Relaxed structures from a DFT study of N on O's site at the perfect basal screw dislocation in ZnO (P63mc)

They can include metastable forms and reference structures, such as a clean host or a free molecule. Learned potentials proposed many of the starting structures, and made any amorphous part.

The defect in the dipole's cell (NO287Zn288, net moment 1 μB), relaxed in r2SCAN:
576
Lattice="16.8602 -15.5683 1.6174 16.7856 15.5684 -1.618 0 0 12.941" pbc="T T T"
O 23.579 7.443 -0.672
Zn 10.485 8.09 -0.655
O 12.35 7.473 -0.469
Zn 21.724 8.093 -0.48
O 21.722 10.073 -0.469
Zn 12.349 10.696 -0.484
O 21.718 4.889 -0.376
Zn 12.36 5.498 -0.397
O 17.967 7.484 -0.385
Zn 16.098 8.102 -0.382
O 16.099 10.078 -0.388
Zn 17.968 10.699 -0.381
O 16.104 4.884 -0.302
Zn 17.971 5.51 -0.297
O 17.962 12.675 -0.304
Zn 16.092 13.294 -0.3
O 12.338 2.276 -0.184
Zn 21.706 2.918 -0.199
O 17.96 2.29 -0.129
Zn 16.094 2.912 -0.125
O 16.138 -0.302 0.132
Zn 18.005 0.323 0.127
O 21.763 -0.297 0.19
Zn 12.383 0.316 0.196
O 3.932 2.285 0.207
Zn 30.112 2.908 0.188
O 18.001 -2.892 0.305
Zn 16.131 -2.275 0.299
Zn 23.613 0.346 0.328
O 12.387 -2.909 0.384
Zn 21.749 -2.271 0.398
O 10.539 -0.305 0.413
N 26.304 2.195 0.386
Zn 7.713 2.863 0.459
O 23.61 -2.883 0.61
Zn 10.53 -2.27 0.583
O 7.714 4.841 0.587
Zn 26.373 5.471 0.619
O 10.528 -5.506 0.68
Zn 23.618 -4.862 0.653
O 27.349 -5.5 0.938
Zn 24.515 8.087 0.944
Zn 6.797 -4.862 0.967
O 6.789 -2.882 1.01
Zn 27.343 -2.25 1.023
O 24.545 4.806 1.042
Zn 9.549 5.475 1.005
O 9.545 7.454 0.963
O 20.773 7.485 1.137
Zn 13.29 8.099 1.148
O 13.292 10.074 1.13
Zn 20.778 10.694 1.149
O 29.198 -2.895 1.23
Zn 4.926 -2.275 1.223
O 27.348 -0.273 1.177
Zn 24.547 2.811 1.213
O 13.301 4.876 1.22
Zn 20.775 5.512 1.24
O 15.159 7.48 1.235
Zn 18.906 8.105 1.233
O 18.908 10.081 1.235
Zn 15.159 10.697 1.23
Zn 6.781 0.35 1.289
O 9.487 2.243 1.253
O 18.909 4.89 1.321
Zn 15.166 5.505 1.316
O 15.152 12.673 1.315
Zn 18.903 13.294 1.315
O 4.938 -0.301 1.432
Zn 29.199 0.332 1.417
O 20.756 2.287 1.419
Zn 13.286 2.908 1.435
O 32.959 -0.301 1.484
Zn 1.181 0.322 1.493
O 15.152 2.287 1.492
Zn 18.897 2.917 1.488
O 15.19 -13.282 1.747
O 18.949 -0.298 1.748
Zn 15.194 0.318 1.748
Zn 18.934 -12.653 1.751
O 13.332 -0.308 1.817
Zn 20.814 0.335 1.799
O 29.147 2.291 1.808
Zn 4.878 2.915 1.827
O 18.947 -10.68 1.917
Zn 15.206 -10.064 1.921
O 15.194 -2.898 1.918
Zn 18.94 -2.272 1.921
O 13.341 -10.692 2.018
Zn 20.813 -10.057 2.001
O 15.199 -8.089 2
Zn 18.944 -7.464 2.005
O 18.946 -5.488 2.002
Zn 15.198 -4.873 2.005
O 20.806 -2.894 2.017
Zn 13.325 -2.279 1.999
O 24.605 -0.279 1.999
Zn 9.55 0.331 2.021
Zn 27.289 2.948 1.971
O 20.811 -8.083 2.102
Zn 13.331 -7.473 2.084
O 13.333 -5.498 2.1
Zn 20.815 -4.871 2.087
O 6.709 2.25 2.05
O 9.573 -2.894 2.204
Zn 24.561 -2.249 2.222
Zn 6.763 5.476 2.208
O 9.582 -8.12 2.274
Zn 24.553 -7.478 2.295
O 24.558 -5.497 2.271
Zn 9.587 -4.871 2.294
O 27.338 4.892 2.251
O 7.733 -5.502 2.584
Zn 26.41 -4.861 2.556
O 26.398 -2.883 2.638
Zn 7.743 -2.252 2.634
O 10.506 4.855 2.622
Zn 23.589 5.465 2.648
O 23.578 7.447 2.559
Zn 10.485 8.091 2.579
O 3.984 -2.896 2.837
Zn 30.144 -2.272 2.849
Zn 26.362 0.359 2.821
O 23.519 2.248 2.837
Zn 12.36 5.498 2.838
O 12.35 7.473 2.765
O 17.967 7.485 2.849
Zn 21.722 8.094 2.755
O 16.099 10.078 2.845
O 21.721 10.074 2.766
Zn 12.352 10.692 2.751
O 7.791 -0.279 2.865
Zn 10.483 2.894 2.872
O 16.104 4.884 2.933
O 21.716 4.889 2.858
Zn 17.97 5.51 2.938
Zn 16.097 8.103 2.853
Zn 17.968 10.7 2.853
O 17.962 12.675 2.93
Zn 16.092 13.294 2.934
O 30.149 -0.3 3.026
Zn 21.69 2.918 3.04
O 2.126 -0.301 3.107
Zn 3.989 0.334 3.057
Zn 32.013 0.32 3.103
O 12.338 2.276 3.051
O 17.958 2.29 3.106
Zn 16.092 2.912 3.11
O 17.996 -13.28 3.368
Zn 16.132 -12.656 3.363
O 16.137 -0.301 3.367
O 21.753 -0.302 3.427
Zn 12.383 0.315 3.431
Zn 18.004 0.323 3.362
O 3.933 2.285 3.442
Zn 30.107 2.913 3.42
O 16.143 -10.685 3.539
Zn 18.009 -10.058 3.535
O 18.001 -2.893 3.54
Zn 16.131 -2.274 3.534
O 21.754 -10.681 3.618
Zn 12.41 -10.06 3.637
O 18.006 -8.084 3.623
Zn 16.136 -7.466 3.617
O 16.138 -5.491 3.624
Zn 18.006 -4.868 3.618
O 12.387 -2.909 3.619
Zn 21.746 -2.276 3.633
O 10.538 -0.306 3.648
Zn 23.596 0.345 3.577
O 26.315 2.263 3.616
O 12.392 -8.087 3.705
Zn 21.757 -7.47 3.718
O 21.757 -5.491 3.706
Zn 12.39 -4.883 3.717
Zn 7.713 2.863 3.694
O 23.61 -2.881 3.846
Zn 10.53 -2.27 3.818
O 7.715 4.84 3.821
O 23.614 -8.112 3.913
Zn 10.523 -7.484 3.894
O 10.527 -5.504 3.914
Zn 23.619 -4.86 3.889
Zn 26.369 5.486 3.867
O 27.349 -5.499 4.171
Zn 6.796 -4.86 4.201
O 6.789 -2.881 4.244
Zn 9.549 5.474 4.239
O 9.546 7.453 4.197
Zn 24.511 8.089 4.179
Zn 27.35 -2.26 4.263
O 24.537 4.844 4.277
O 27.357 -0.296 4.423
Zn 24.541 2.866 4.416
O 20.773 7.486 4.372
Zn 13.291 8.095 4.383
O 13.294 10.07 4.366
Zn 20.778 10.696 4.384
O 29.207 -2.903 4.464
Zn 4.926 -2.275 4.458
Zn 6.781 0.35 4.524
O 9.487 2.243 4.488
O 13.301 4.876 4.455
Zn 20.775 5.513 4.475
O 15.16 7.479 4.47
Zn 18.906 8.105 4.468
O 18.908 10.081 4.47
Zn 15.16 10.695 4.465
Zn 18.902 13.294 4.55
O 18.909 4.891 4.556
Zn 15.166 5.504 4.551
O 15.156 12.67 4.551
O 4.937 -0.3 4.667
O 32.959 -0.301 4.717
Zn 1.181 0.321 4.727
Zn 29.202 0.321 4.652
O 15.151 2.287 4.728
O 20.749 2.286 4.659
Zn 13.286 2.908 4.67
Zn 18.892 2.918 4.725
O 15.186 -13.28 4.979
Zn 18.935 -12.652 4.986
O 18.944 -0.3 4.984
Zn 15.193 0.318 4.983
Zn 20.807 0.334 5.036
O 29.164 2.28 5.039
O 13.332 -0.308 5.053
Zn 4.878 2.915 5.062
O 18.947 -10.679 5.152
Zn 15.209 -10.063 5.158
Zn 20.814 -10.057 5.236
O 15.2 -8.088 5.236
Zn 18.944 -7.464 5.24
O 18.945 -5.488 5.237
Zn 15.199 -4.872 5.24
O 15.194 -2.898 5.153
Zn 13.325 -2.279 5.234
Zn 18.938 -2.273 5.157
O 24.612 -0.277 5.228
Zn 27.312 2.902 5.227
O 13.344 -10.688 5.255
O 20.811 -8.083 5.336
Zn 13.332 -7.47 5.325
O 13.334 -5.495 5.338
Zn 20.814 -4.872 5.323
O 20.805 -2.894 5.253
Zn 9.55 0.33 5.256
O 6.709 2.25 5.286
O 9.573 -2.894 5.439
Zn 6.763 5.474 5.443
O 9.581 -8.105 5.514
Zn 24.553 -7.479 5.529
O 24.557 -5.499 5.506
Zn 9.587 -4.871 5.529
Zn 24.564 -2.25 5.456
O 27.332 4.862 5.478
O 7.732 -5.498 5.819
Zn 26.41 -4.868 5.792
O 23.575 7.458 5.797
Zn 10.485 8.087 5.814
O 26.397 -2.891 5.876
Zn 7.742 -2.252 5.869
O 10.505 4.854 5.857
Zn 23.583 5.478 5.89
O 12.351 7.471 6.001
Zn 21.718 8.099 5.991
O 21.719 10.078 6.002
Zn 12.353 10.687 5.987
O 3.984 -2.894 6.072
Zn 30.147 -2.277 6.085
O 7.791 -0.279 6.1
Zn 26.373 0.337 6.057
O 23.531 2.253 6.054
Zn 10.483 2.893 6.107
O 21.715 4.889 6.093
Zn 12.36 5.496 6.073
O 17.968 7.485 6.085
Zn 16.098 8.101 6.088
O 16.1 10.077 6.081
Zn 17.969 10.699 6.089
O 16.104 4.884 6.168
Zn 17.97 5.51 6.175
O 17.964 12.675 6.166
Zn 16.094 13.293 6.17
O 2.126 -0.301 6.341
O 30.155 -0.307 6.262
Zn 3.99 0.334 6.292
Zn 32.017 0.318 6.338
O 12.338 2.277 6.287
O 17.957 2.29 6.344
Zn 16.091 2.912 6.347
Zn 21.699 2.917 6.271
O 17.996 -13.28 6.602
Zn 16.131 -12.657 6.595
O 16.134 -0.302 6.603
Zn 18.001 0.323 6.598
O 21.758 -0.3 6.659
Zn 12.383 0.315 6.667
O 3.933 2.285 6.677
Zn 30.115 2.911 6.651
O 16.145 -10.686 6.775
Zn 18.011 -10.058 6.77
O 17.999 -2.893 6.776
Zn 16.129 -2.274 6.77
Zn 23.601 0.351 6.803
O 26.312 2.245 6.842
O 21.754 -10.681 6.853
Zn 12.4 -10.067 6.871
O 12.389 -8.092 6.941
O 18.006 -8.084 6.859
Zn 16.138 -7.465 6.853
O 16.138 -5.49 6.859
O 21.757 -5.493 6.941
Zn 18.006 -4.868 6.854
O 12.387 -2.906 6.855
Zn 21.747 -2.274 6.868
O 10.538 -0.305 6.884
Zn 7.713 2.863 6.93
Zn 21.757 -7.471 6.953
Zn 12.391 -4.88 6.954
O 23.614 -8.115 7.147
Zn 10.524 -7.477 7.132
Zn 23.618 -4.861 7.123
O 23.61 -2.882 7.078
Zn 10.529 -2.27 7.053
O 7.714 4.84 7.057
Zn 26.371 5.478 7.093
O 10.528 -5.499 7.151
O 27.351 -5.503 7.406
Zn 6.795 -4.86 7.438
O 9.546 7.453 7.434
Zn 24.514 8.09 7.416
O 6.788 -2.88 7.48
Zn 27.353 -2.269 7.499
O 24.537 4.842 7.51
Zn 9.549 5.473 7.475
Zn 24.541 2.864 7.641
O 20.773 7.486 7.608
Zn 13.292 8.093 7.619
O 13.295 10.068 7.602
Zn 20.777 10.697 7.621
O 29.21 -2.908 7.7
Zn 4.925 -2.275 7.693
O 27.364 -0.305 7.66
O 9.487 2.243 7.724
O 13.301 4.876 7.691
Zn 20.776 5.512 7.711
O 15.161 7.478 7.706
Zn 18.906 8.104 7.704
O 18.907 10.081 7.706
Zn 15.161 10.694 7.701
Zn 6.781 0.349 7.76
O 18.909 4.89 7.792
Zn 15.167 5.503 7.787
O 15.158 12.669 7.786
Zn 18.902 13.294 7.786
O 4.937 -0.3 7.902
Zn 29.208 0.316 7.886
O 20.756 2.287 7.892
Zn 13.286 2.908 7.906
O 32.961 -0.303 7.953
Zn 1.183 0.321 7.962
O 15.151 2.287 7.965
Zn 18.896 2.918 7.96
O 15.193 -13.282 8.214
Zn 18.935 -12.653 8.219
O 18.944 -0.3 8.217
Zn 15.193 0.318 8.22
O 13.332 -0.308 8.289
Zn 20.807 0.335 8.267
O 29.167 2.276 8.268
Zn 4.877 2.914 8.298
O 18.948 -10.68 8.388
Zn 15.208 -10.063 8.392
O 15.193 -2.898 8.39
Zn 18.938 -2.273 8.391
O 13.343 -10.691 8.487
Zn 20.814 -10.058 8.472
O 15.2 -8.088 8.471
Zn 18.944 -7.464 8.476
O 18.945 -5.488 8.472
Zn 15.199 -4.873 8.476
O 20.804 -2.895 8.486
Zn 13.324 -2.279 8.471
O 24.614 -0.279 8.455
Zn 9.549 0.33 8.491
O 6.708 2.25 8.521
Zn 27.314 2.897 8.458
O 20.811 -8.084 8.572
Zn 13.331 -7.472 8.559
O 13.333 -5.498 8.573
Zn 20.814 -4.872 8.557
O 9.581 -8.112 8.747
O 24.556 -5.504 8.739
O 9.573 -2.893 8.675
Zn 24.564 -2.252 8.689
O 27.333 4.858 8.705
Zn 6.762 5.474 8.679
Zn 24.553 -7.483 8.764
Zn 9.587 -4.87 8.767
Zn 26.409 -4.874 9.026
O 23.577 7.455 9.032
Zn 10.485 8.088 9.05
O 7.733 -5.498 9.055
O 26.395 -2.898 9.109
Zn 7.742 -2.252 9.105
O 10.505 4.855 9.093
Zn 23.587 5.475 9.125
O 12.351 7.472 9.237
Zn 21.72 8.098 9.226
O 21.72 10.077 9.237
Zn 12.354 10.686 9.222
O 3.984 -2.893 9.309
Zn 30.149 -2.28 9.32
O 7.791 -0.279 9.336
Zn 26.374 0.337 9.283
O 23.537 2.251 9.285
Zn 10.483 2.894 9.343
O 21.718 4.888 9.328
Zn 12.36 5.497 9.309
O 17.968 7.484 9.321
Zn 16.098 8.101 9.324
O 16.099 10.077 9.318
Zn 17.968 10.699 9.325
O 16.105 4.883 9.405
Zn 17.971 5.51 9.41
O 17.962 12.675 9.402
Zn 16.092 13.293 9.407
O 30.158 -0.31 9.499
Zn 3.989 0.333 9.528
O 12.338 2.277 9.522
Zn 21.705 2.916 9.506
O 2.125 -0.301 9.578
Zn 32.019 0.317 9.573
O 17.96 2.29 9.579
Zn 16.094 2.911 9.582
O 18.001 -13.281 9.837
Zn 16.137 -12.657 9.829
O 16.137 -0.302 9.839
Zn 18.004 0.323 9.834
O 21.753 -0.301 9.89
Zn 12.383 0.316 9.902
O 3.933 2.285 9.913
Zn 30.122 2.911 9.876
O 16.144 -10.685 10.01
Zn 18.011 -10.058 10.005
O 18.001 -2.893 10.012
Zn 16.13 -2.275 10.006
Zn 23.597 0.347 10.027
O 21.753 -10.681 10.089
Zn 12.401 -10.069 10.104
O 18.006 -8.084 10.094
Zn 16.137 -7.466 10.089
O 16.138 -5.491 10.095
Zn 18.007 -4.868 10.089
O 12.386 -2.909 10.09
Zn 21.746 -2.275 10.101
O 10.538 -0.305 10.119
O 26.328 2.245 10.073
O 12.389 -8.095 10.175
Zn 21.756 -7.473 10.189
O 21.754 -5.494 10.176
Zn 12.39 -4.883 10.189
Zn 7.713 2.863 10.165
O 23.607 -2.89 10.306
Zn 10.53 -2.27 10.289
O 7.714 4.841 10.293
Zn 26.377 5.46 10.329
O 23.614 -8.114 10.384
Zn 10.522 -7.484 10.368
O 10.527 -5.505 10.387
Zn 23.617 -4.867 10.355
O 27.35 -5.502 10.643
Zn 6.796 -4.862 10.675
O 6.789 -2.882 10.716
Zn 27.352 -2.279 10.729
O 24.54 4.836 10.745
Zn 9.549 5.474 10.711
O 9.545 7.454 10.669
Zn 24.517 8.081 10.653
O 20.774 7.485 10.843
O 13.293 10.072 10.841
O 29.211 -2.909 10.936
Zn 4.926 -2.275 10.929
O 27.363 -0.317 10.886
Zn 24.554 2.858 10.872
O 13.301 4.876 10.926
Zn 20.778 5.511 10.946
O 15.16 7.48 10.942
Zn 13.291 8.096 10.856
Zn 18.907 8.104 10.939
O 18.908 10.08 10.942
Zn 15.159 10.696 10.936
Zn 20.778 10.695 10.857
Zn 6.781 0.35 10.995
O 9.487 2.243 10.959
O 18.911 4.89 11.027
Zn 15.166 5.504 11.022
O 15.153 12.671 11.023
Zn 18.902 13.294 11.021
O 4.937 -0.301 11.138
Zn 29.207 0.311 11.119
O 20.761 2.287 11.127
Zn 13.286 2.908 11.141
O 32.959 -0.303 11.191
Zn 1.181 0.321 11.199
O 15.152 2.287 11.199
Zn 18.901 2.917 11.195
O 15.199 -13.283 11.446
Zn 18.934 -12.653 11.457
O 13.332 -0.308 11.524
O 18.949 -0.299 11.454
Zn 15.194 0.318 11.454
Zn 20.814 0.334 11.505
O 29.193 2.273 11.495
Zn 4.877 2.915 11.533
O 18.947 -10.68 11.624
Zn 15.207 -10.064 11.627
O 15.194 -2.899 11.625
Zn 18.94 -2.272 11.627
O 13.343 -10.691 11.721
Zn 20.813 -10.058 11.707
O 15.2 -8.089 11.707
Zn 18.945 -7.463 11.711
O 18.946 -5.487 11.708
Zn 15.198 -4.874 11.711
O 20.807 -2.893 11.724
Zn 13.325 -2.279 11.705
O 24.588 -0.299 11.676
Zn 9.549 0.331 11.727
Zn 27.34 2.849 11.731
O 20.811 -8.084 11.808
Zn 13.33 -7.477 11.795
O 13.333 -5.501 11.808
Zn 20.815 -4.871 11.793
O 6.708 2.25 11.757
O 9.573 -2.895 11.91
Zn 24.556 -2.266 11.919
O 27.33 4.83 11.943
Zn 6.762 5.476 11.914
O 9.584 -8.125 11.983
Zn 24.553 -7.48 12
O 24.556 -5.499 11.976
Zn 9.586 -4.872 12.001
O 7.734 -5.505 12.291
Zn 26.41 -4.869 12.264
O 26.394 -2.89 12.347
Zn 7.743 -2.252 12.34
O 10.505 4.855 12.328
Zn 23.593 5.46 12.365
O 3.984 -2.895 12.544
Zn 26.345 0.339 12.478
O 23.539 2.258 12.523
Zn 30.145 -2.275 12.557
O 7.791 -0.279 12.571
Zn 10.483 2.894 12.578
O 30.15 -0.305 12.741
O 2.125 -0.301 12.813
Zn 3.989 0.334 12.763
Zn 32.014 0.318 12.81
O 17.997 -13.281 13.074
Zn 16.131 -12.659 13.068
O 16.143 -10.687 13.245
Zn 18.009 -10.059 13.241
O 21.754 -10.681 13.325
Zn 12.396 -10.08 13.339
O 18.006 -8.085 13.329
Zn 16.138 -7.466 13.323
O 16.139 -5.491 13.33
Zn 18.007 -4.868 13.324
O 12.387 -8.104 13.411
Zn 21.757 -7.471 13.424
O 21.757 -5.493 13.411
Zn 12.39 -4.882 13.423
O 23.614 -8.112 13.62
Zn 10.523 -7.484 13.599
